Simulation summary

## theta-Al2O3, hydrogen interstitial (H_i), charge -1, Cs symmetry, local vibrational mode: the 2nd highest of 3
DFT (r2SCAN) results
harmonic frequency shift on replacing the defect's hydrogen with deuterium: -510.4 cm⁻¹
ν(H)/ν(D) (harmonic, H → D at the defect): 1.393

## Ge, nitrogen-carbon pair (NGe–CGe), at the measured lattice, charge -3, C1 symmetry, local vibrational mode: the 2nd highest of 5, an asymmetric Ge-C-Ge stretch
DFT (r2SCAN) results
isotopic shift in harmonic frequency on replacing the defect's ¹⁴N with ¹⁵N: -1.3 cm⁻¹
Δω_harm (¹²C→¹³C at defect C): -20.5 cm⁻¹

## C-type Y2O3, aluminum-aluminum pair (AlY–AlY), charge 0, C1 symmetry, local vibrational mode: the highest of 3, mainly a stretch of O-Al
DFT (r2SCAN) results
remark: its lab check passed, but had no case like this; the structure may be metastable in r2SCAN
Δω_harm (¹⁶O → ¹⁸O at an O site 1.82 Å from the defect Al): -6.9 cm⁻¹

## AlN, germanium-boron pair (GeAl–BAl), charge +1, Cs symmetry, local vibrational mode: the 2nd highest of 2, in a phonon gap
DFT (r2SCAN) results
remark: its lab check passed, but had no case like this
Δω_harm (¹¹B→¹⁰B at defect B): 4.3 cm⁻¹